Simulation summary

LuYSc2O6 [Pm, No. 6] was studied in r²SCAN, where its calculated electronic band gap equals 3.53 eV. ZnNaHCl2 [Pmmm, No. 47] (under 5 GPa) was studied in PBEsol, where its calculated electronic band gap equals 2.09 eV.